GGA-PBEsol run on CrB-type niobium monoboride (Cmcm), ε_biax = -0.8% in the (001) plane (remark: without LO-TO splitting) finished: highest phonon wavenumber at q = 0 (without LO–TO splitting) = 605 cm⁻¹
GGA-PBEsol run on rhombohedral scandium sesquitelluride (R-3) (remark: doubtful: the gap is so narrow that the bands may be crossed or inverted) finished: calculated lowest direct band-gap energy E_dir = 0.153 eV